Crystal  Symmetry  Functional  Remark  Result
Hf₃Ni₈Ga  R3m, #160  r2SCAN meta-GGA  -  Ga 4p orbital occupancy per atom 2.6; centre of gravity of the occupied Ga 4p states with respect to the Fermi energy -3.94 eV
Hf₃Zn₂Al₄  C2/m, #12  r2SCAN meta-GGA  -  B0 123 GPa
RhAu₂Zn₄  I4/mmm, #139  r2SCAN meta-GGA  -  ε2 at 3 eV excluding the intraband (Drude) term 6.7; ε2 at 5 eV excluding the intraband (Drude) term 5.4
NiPtZn6  Fmmm  r2SCAN meta-GGA  -  unscreened plasma energy of the conduction electrons 7.30 eV; minimum principal-axis bare plasma energy ħω_p,min 6.54 eV; lowest plasmon excitation energy 14.09 eV; negative of the ratio of the real to the imaginary part of the permittivity at 633 nm 0.66; absorptance averaged over the solar spectrum in the opaque limit 27 %; VLT (10 nm film) 25 %
SrInGa  C2/m, #12  r2SCAN meta-GGA  -  elastic constant C44 33.2 GPa; elastic constant C55 21.9 GPa; elastic constant C66 31.3 GPa; elastic constant C15 0.4 GPa; elastic constant C25 9.7 GPa; elastic constant C35 -8.4 GPa
TaMnB2  Pnma  r2SCAN meta-GGA  -  Ta 5d orbital occupancy per atom 3.9; centre of gravity of the occupied Ta 5d states with respect to the Fermi energy -3.74 eV; Mn 3d orbital occupancy per atom 5.8; centre of gravity of the occupied Mn 3d states with respect to the Fermi energy -2.41 eV; B 2p orbital occupancy per atom 2.6; centre of gravity of the occupied B 2p states with respect to the Fermi energy -5.03 eV
Y₂Co₃Al₉  Cmcm, #63  r2SCAN meta-GGA  metallic, and in good metals electrons carry most of the heat  B/G ratio 1.42; longitudinal wave speed cL 7.14 km s⁻¹; transverse sound velocity 4.30 km s⁻¹; average elastic wave velocity vm 4.76 km s⁻¹; Debye temperature θD 568 K; amorphous limit of the lattice thermal conductivity 1.4 W/m·K
Mn₃GeC  Cmcm, #63  r2SCAN meta-GGA  -  worst-axis ρ0λ 54.5 ×10⁻¹⁶ Ω m²
Pt₇GaGe₂Bi₂  I4/mmm, #139  r2SCAN meta-GGA  -  λ_dip (reflectance) 630 nm; minimum reflectance of the dip 56 %
C20H15NO  P-1  r2SCAN+rVV10  -  average Bader charge of C 0.08 e; average Bader charge of H 0.06 e; average Bader charge of O -1.22 e; average Bader charge of N -1.37 e
Ba₃YIrO₆  R-3c, #167  HSE06 hybrid DFT  -  calculated minimum direct energy gap 3.43 eV; bandgap calculated with spin–orbit coupling (SOC) 3.19 eV; calculated direct band gap with SOC 3.26 eV
Y3Au2Al4  C2/m  r2SCAN meta-GGA  -  B0 88 GPa
TiTaSi₂As₂  P4mm, #99  r2SCAN meta-GGA  -  Fermi-level DOS including spin-orbit effects 0.28 per eV per atom
Na₂HgS₂  Pbca, #61  r2SCAN meta-GGA  -  calculated direct band gap with SOC 2.73 eV
Ti₆MnFe  I4/mmm, #139  r2SCAN meta-GGA  -  Ti 3d PDOS at EF (states/eV/Ti atom) 0.70; Mn 3d PDOS at EF (states/eV/Mn atom) 0.36; Fe 3d PDOS at EF (states/eV/Fe atom) 0.31
EuPd  Cmcm  r2SCAN meta-GGA  -  magnitude of the Pd quadrupole coupling constant 96.6 MHz; highest nuclear quadrupole resonance frequency of palladium 28.4 MHz